1. Au (single atom) / free-standing pristine 1L 1H-MoTe2: HSE06+rVV10 on r2SCAN+rVV10 geometries (remark: the same calculation in r2SCAN+rVV10 missed its lab check) binding energy (at its deepest site, against the free atom, positive if bound) 1.25 eV, energy relative to the free atom (at the transition state for passing through) 0.48 eV
2. methylated amorphous SiO2 with 2.8 Si-CH3/nm² and 1.4 OH/nm² (model of SiOCH), reaction OH* + Si(OH)(OtBu)3 → C12H27O4Si* + H2O (Si(OH)(OtBu)3 = tris(tert-butoxy)(hydroxy)silane), 1.45 nm² cell: HSE06-D3(BJ)//r2SCAN+rVV10 (remark: r2SCAN+rVV10 missed its lab check on barriers; one patch of a glass that a learned potential made; the slab may have a lower form) activation barrier (from the adsorbed state) 1.57 eV, transition-state energy (relative to the separated reactants) 0.38 eV
3. YPt2B [P6222], r2SCAN structure: PBEsol + Boltzmann transport with a constant relaxation time (remark: the same calculation in r2SCAN missed its lab check on Hall coefficients for a constant mean free path; the mean Hall coefficient's sign depends on the scattering that is assumed) ordinary weak-field Hall coefficient at 295 K (negative if electron-like) (field along a) -29.7 ×10⁻¹⁰ m³/C, ordinary weak-field Hall coefficient at 295 K (negative if electron-like) (field along c) -34.7 ×10⁻¹⁰ m³/C, ordinary weak-field Hall coefficient at 295 K (negative if electron-like) (averaged over directions) -31.4 ×10⁻¹⁰ m³/C
4. amorphous Al2O3 with 7.2 OH per nm², reaction [C6H4N3]* + Mo(CO)6 → [C6H4N3]Mo(CO)5* + CO at a full inhibitor layer of benzotriazole (bound by benzotriazole + OH* → C6H4N3* + H2O; 3.6 per nm²), less one molecule per cell,, 1.11 nm² cell: rev-vdW-DF2//r2SCAN+rVV10 (remark: not checked against measurements; one patch of a glass that a learned potential made; the slab has a lower form) reaction energy (from the separated reactants to the adsorbed products) -0.02 eV, reaction energy (from the separated reactants to the separated products) 0.15 eV
5. (001) facet of CuCl2, reaction Cu* + 2 Cl* + 2 CH4(g) → Cu vacancy + Cu(CH3)2(g) + 2 HCl(g) at a top Cu atom (originally bonded to 4 Cl), 1.67 nm² cell: rev-vdW-DF2//r2SCAN+rVV10 (remark: r2SCAN+rVV10 missed its lab check on which materials etch; a lower magnetic state may exist; its electronic state is in doubt) overall reaction energy per atom removed 5.70 eV
6. amorphous InGaZnO4 of low density (5.53 g/cm³), O atom (bonded to 2 In and 2 Zn at 1.94 to 2.32 Å), defect-free, quenched sample 4: HSE06 on r2SCAN geometries (remark: such values missed their lab check; a learned potential made the glass; the sign means little, as η is near 1) quadrupole coupling C_Q of ¹⁷O 1.08 MHz
7. atomic N adlayer on Al-terminated RuAl(100), 1.07 nm² cell: optB88-vdW//rev-vdW-DF2 (remark: not checked against measurements; lies above a mixture of thinner and denser layers in rev-vdW-DF2) mean formation energy per adsorbate (3.7 per nm², against N2(g)) -0.68 eV, mean formation energy per adsorbate (5.6 per nm², against N2(g)) -0.72 eV, mean formation energy per adsorbate (7.4 per nm², against N2(g)) -0.75 eV, mean formation energy per adsorbate (9.3 per nm², against N2(g)) -0.79 eV
8. gas-phase dissociative electron attachment e⁻ + ZnMe(NHMe) → Zn(NHMe)⁻ + CH3: r2SCAN-D4//ωB97X-D3(BJ) (remark: not checked against measurements) thermochemical threshold energy at 0 K 1.84 eV
9. amorphous Si3N4, reaction Si-N + NH3 → Si-NH2 + H-N of one molecule with one Si-N bond, at one 1.8 Å bond picked for a low transition state, with the attacked Si bonded to 4 N, and the leaving N to 3 Si at angles of 114° and 115° to the bond: PBE0-D3(BJ) on r2SCAN+rVV10 geometries (remark: a learned potential made the glass; the attacked bond doesn't fully break) calculated gap of the cell at Γ (at the transition state) 5.01 eV, calculated gap of the cell at Γ (in the product) 5.09 eV
10. ion-pair production in the gas phase (e + Cr(CO)3 → CO⁺ + Cr(CO)2⁻ + e): PBE0-D3(BJ)//ωB97X-D3(BJ) (remark: not checked against measurements; a ground state's spin is unsure) thermochemical threshold energy at 0 K 14.49 eV
11. an extra Ru atom in amorphous La2Si2O7, charge 0, mean over cells: HSE06 on r2SCAN geometries (remark: not checked against measurements; a learned potential made the glass) barrier to migrate 10 Å from its lowest site 2.11 eV
12. gas-phase reaction MoF6 + Si(OH)(NH2)3 → Mo(OSi(NH2)3)F5 + HF, second reactant: a molecular model of a silanol on nitride; surface modeled: silicon nitride: PW6B95-D3(BJ)//ωB97X-D3(BJ) (remark: not checked against measurements) reaction enthalpy at 298 K -47.4 kJ/mol
13. V_O defect in amorphous In-Ga-Zn oxide, In/Ga/Zn = 1/1/4, Fermi level at the conduction band minimum, against ½O2: DD-PBE0 (remark: a learned potential made the glass; not checked against measurements) standard deviation over sites of the formation energy (charge +2) 0.65 eV
14. gas-phase dissociation GaMe(CF3)⁺ → GaMe⁺ + CF3: ωB97M-V//ωB97X-D3(BJ) (remark: not checked against measurements) dissociation energy at 0 K 2.27 eV
15. adsorption of SiH4 on InP(100)-(2×2) with P–P dimers, each bonded to one H, coverage 0.72 per nm², intact: r2SCAN+rVV10 deformation energy of the surface 0.00 eV, deformation energy of the adsorbate 0.00 eV, interaction energy of the deformed adsorbate and surface -0.29 eV, nonlocal dispersion term of the adsorption energy -0.17 eV, zero-point energy change on adsorption 0.03 eV, highest harmonic wavenumber of the adsorbate 2253 cm-1
16. the gas-phase dissociative ionization e⁻ + SiH3(NMe2) → SiH2(NMe2) + H⁺ + 2 e⁻: ωB97M-V//ωB97X-D3(BJ) (remark: not checked against measurements) thermochemical threshold energy at 0 K 17.24 eV
17. reaction Ni(CH2CHCH2)(Cp)* → Ni(cyclo[CCHCHCHCH])(CH2CHCH2)* + H* on Al/Ni-terminated NiAl(110) precovered with 3.2 I per nm², 0.94 nm² cell: r2SCAN+rVV10//rev-vdW-DF2 (remark: this method puts whole depositions too far uphill; the layer rearranges into a higher form than its reference, and a lower one may exist) reaction energy (each species adsorbed separately) -0.73 eV
18. the first transition state in the aqueous cleavage of the Si-Si bond of Si(SiH3)(OH)2-SiH3 (a cluster model of silicon) by F⁻, 3 further explicit waters, etchant at 1 mol/L, associative path; at this point: Si-F forms: B3LYP-D4/C-PCM Si-Si distance (bond to the leaving group) 2.338 Å, magnitude of the imaginary frequency 39 cm-1, Si-F distance (forming bond) 2.332 Å, angle between the forming bond and the bond to the leaving group 76 degrees
19. amorphous In-Ga-Zn oxide (In:Ga:Zn = 3:1:1), In atom (bonded to 6 O at 2.15 to 2.32 Å), defect-free, quenched sample 3: HSE06 on r2SCAN geometries (remark: such values missed their lab check, which had only other elements; a learned potential made the glass) quadrupole coupling C_Q of ¹¹⁵In -149 MHz
20. YNiIn [P-62m], r2SCAN structure: r²SCAN product ρλ of resistivity and mean free path (constant mean free path, along a) 18.6 ×10⁻¹⁶ Ω m², product ρλ of resistivity and mean free path (constant mean free path, along c) 9.15 ×10⁻¹⁶ Ω m², product ρλ of resistivity and mean free path (constant mean free path, from the conductivity's mean over directions) 13.8 ×10⁻¹⁶ Ω m²
21. gaseous NbCl4(NHMe), name: tetrachloro(methylamido)niobium: ωB97M-V//ωB97X-D3(BJ) (remark: not checked against measurements; the ion is at best metastable) adiabatic ionization energy 8.82 eV
22. cubic Y2O3 [Ia-3], vacancy of O next to interstitial H, charge -1, atom: Y with 5 O at 2.25 to 2.36 Å and 1 H at 2.28 Å, 2.3 Å from the defect: PBEsol ΔSCF on r2SCAN geometries (remark: such values missed their lab check, which had only other elements) core-level Y 3d binding-energy shift (relative to the same site in the perfect crystal) -0.67 eV, core-level Y 3d binding-energy shift (relative to the mean over Y's sites in the perfect crystal) -0.59 eV
23. gaseous LaF2, name: lanthanum difluoride: ωB97M-V//ωB97X-D3(BJ) La 6s share of the orbital emptied by vertical ionization 67 %, La 5d share of the orbital emptied by vertical ionization 21 %, share of the orbital emptied by vertical ionization that lies outside the free atoms' occupied shells 12 %, root-mean-square radius of the orbital emptied by vertical ionization 2.3 Å
24. gaseous LaCl3(thf), thf: tetrahydrofuran: PBE0-D3(BJ) dipole moment 6.13 D, HOMO energy -8.34 eV, calculated HOMO-LUMO gap 7.25 eV, zero-point energy 318.7 kJ/mol, standard entropy at 298 K 498 J/(mol K), harmonic wavenumber of the strongest infrared band 308 cm-1